First-principles data

monoclinic scandium sesquisulfide (Sc2S3) [C2/m]; r²SCAN; maximum phonon frequency: 399 cm-1; highest zone-center longitudinal optical phonon frequency: 397 cm-1; centroid of the phonon DOS: 229 cm-1; Debye temperature from the mean phonon frequency: 440 K; widest phononic band gap: 0 cm-1; phonon zero-point energy E_ZP: 42.6 meV atom⁻¹
orthorhombic Cs2Se3 [Cmc21]; r2SCAN+rVV10; maximum phonon frequency: 253 cm-1; highest zone-center longitudinal optical phonon frequency: 253 cm-1; centroid of the phonon DOS: 93 cm-1; Debye temperature from the mean phonon frequency: 179 K; widest phononic band gap: 108 cm-1; phonon zero-point energy E_ZP: 17.3 meV atom⁻¹
RbLiBr2 [Cmcm]; r2SCAN+rVV10 (remark: has imaginary modes); maximum phonon frequency: 372 cm-1; highest zone-center longitudinal optical phonon frequency: 372 cm-1
monoclinic Co(NO3)2·2H2O [P21/c]; r2SCAN+U+rVV10; maximum phonon frequency: 3687 cm-1; highest zone-center longitudinal optical phonon frequency: 3687 cm-1; centroid of the phonon DOS: 842 cm-1; Debye temperature from the mean phonon frequency: 1615 K; widest phononic band gap: 1863 cm-1; phonon zero-point energy E_ZP: 156.6 meV atom⁻¹
BiZrTaO6 [P-31c]; r²SCAN; maximum phonon frequency: 740 cm-1; centroid of the phonon DOS: 328 cm-1; Debye temperature from the mean phonon frequency: 630 K; widest phononic band gap: 41 cm-1; phonon zero-point energy E_ZP: 61.0 meV atom⁻¹; specific heat capacity at constant volume c_V (T = 298 K): 0.306 J g⁻¹ K⁻¹
triclinic FeSnF6 [P-1]; r2SCAN+U; maximum phonon frequency: 635 cm-1; highest zone-center longitudinal optical phonon frequency: 635 cm-1; centroid of the phonon DOS: 276 cm-1; Debye temperature from the mean phonon frequency: 529 K; widest phononic band gap: 0 cm-1; phonon zero-point energy E_ZP: 51.3 meV atom⁻¹
orthorhombic SrCaMgAsP [Cmc21]; r2SCAN+rVV10; maximum phonon frequency: 343 cm-1; highest zone-center longitudinal optical phonon frequency: 343 cm-1; centroid of the phonon DOS: 182 cm-1; Debye temperature from the mean phonon frequency: 348 K; widest phononic band gap: 0 cm-1; phonon zero-point energy E_ZP: 33.8 meV atom⁻¹
hexagonal CaZnSn [P63mc]; r²SCAN; maximum phonon frequency: 224 cm-1; centroid of the phonon DOS: 136 cm-1; Debye temperature from the mean phonon frequency: 262 K; widest phononic band gap: 0 cm-1; phonon zero-point energy E_ZP: 25.4 meV atom⁻¹; specific heat capacity at constant volume c_V (T = 298 K): 0.321 J g⁻¹ K⁻¹
SrCaF4 [I41/amd]; r²SCAN; maximum phonon frequency: 431 cm-1; highest zone-center longitudinal optical phonon frequency: 431 cm-1; centroid of the phonon DOS: 235 cm-1; Debye temperature from the mean phonon frequency: 452 K; widest phononic band gap: 0 cm-1; phonon zero-point energy E_ZP: 43.8 meV atom⁻¹ [experiment: Ca0.5Sr0.5F2 (alloy, Fm-3m): Debye temperature 346 K (diffraction, X-ray Debye-Waller factor)]
tetragonal BaGe2As2 [P42mc]; r2SCAN+rVV10; maximum phonon frequency: 278 cm-1; centroid of the phonon DOS: 147 cm-1; Debye temperature from the mean phonon frequency: 282 K; widest phononic band gap: 15 cm-1; phonon zero-point energy E_ZP: 27.4 meV atom⁻¹; specific heat capacity at constant volume c_V (T = 298 K): 0.274 J g⁻¹ K⁻¹
Ti4O7 [P1]; r2SCAN+U; maximum phonon frequency: 823 cm-1; highest zone-center longitudinal optical phonon frequency: 823 cm-1; centroid of the phonon DOS: 378 cm-1; Debye temperature from the mean phonon frequency: 724 K; widest phononic band gap: 0 cm-1; phonon zero-point energy E_ZP: 70.2 meV atom⁻¹
rhombohedral Cs3Sc2Cl9 [R-3c]; r2SCAN+rVV10; maximum phonon frequency: 384 cm-1; highest zone-center longitudinal optical phonon frequency: 384 cm-1; centroid of the phonon DOS: 147 cm-1; Debye temperature from the mean phonon frequency: 281 K; widest phononic band gap: 33 cm-1; phonon zero-point energy E_ZP: 27.3 meV atom⁻¹
Sr2CuF8 [C2/m]; r²SCAN (remark: has imaginary modes; may be too low, without LO-TO splitting); maximum phonon frequency: 670 cm-1
monoclinic NaTiVS4 [Cm]; r²SCAN (remark: may be too low, without LO-TO splitting); maximum phonon frequency: 413 cm-1
tetragonal Ba2SeO5 [I4mm]; r²SCAN; maximum phonon frequency: 830 cm-1; highest zone-center longitudinal optical phonon frequency: 830 cm-1; centroid of the phonon DOS: 320 cm-1; Debye temperature from the mean phonon frequency: 614 K; widest phononic band gap: 171 cm-1; phonon zero-point energy E_ZP: 59.5 meV atom⁻¹
hexagonal CuAuGa2O4 [P-6m2]; r²SCAN; maximum phonon frequency: 757 cm-1; highest zone-center longitudinal optical phonon frequency: 757 cm-1; centroid of the phonon DOS: 336 cm-1; Debye temperature from the mean phonon frequency: 644 K; widest phononic band gap: 23 cm-1; phonon zero-point energy E_ZP: 62.4 meV atom⁻¹